Simulation summary

Calculations on La3Y2Sb3 (P63/mcm) with r2SCAN+rVV10 yield a 5s-projected electron count per Sb site in the occupied bands of 1.5, a Sb 5s-band center vs. E$_F$ (occupied states) of -9.54 eV, a 5p-projected electron count per Sb site in the occupied bands of 3.6 and a Sb 5p-band center vs. E$_F$ (occupied states) of -2.85 eV.